[optB88-vdW//rev-vdW-DF2] CH3C(CH)CHC(CH2)CH3 + O → CH3C(CH)CHC(CH)CH3 + OH reaction with all species adsorbed on Ru(10-15) (remark: the same calculation in rev-vdW-DF2 missed its lab check): activation barrier from the separately adsorbed reactants = 1.49 eV
[optB88-vdW//rev-vdW-DF2] the reaction NH3* + O* → NH2* + OH* on Mo(110) (remark: the same calculation in rev-vdW-DF2 missed its lab check; the barrier may be too low, as DFT didn't follow the whole path; a lower minimum lies just before the saddle): activation barrier from the separately adsorbed reactants = 0.94 eV
[optB88-vdW//rev-vdW-DF2] the reaction RhCl(CO)2* + BH2* → Rh(CO)2* + BH2Cl* on Rh(211) (remark: the same calculation in rev-vdW-DF2 missed its lab check): activation barrier from the separately adsorbed reactants = 0.79 eV
[rev-vdW-DF2] reaction Ir(acac)* + H* → Ir* + Hacac* on Ir(111), Hacac: acetylacetone (enol), acac: acetylacetonate (remark: this method missed its lab check; only an estimate, as no saddle converged): activation barrier from the separately adsorbed reactants = 1.62 eV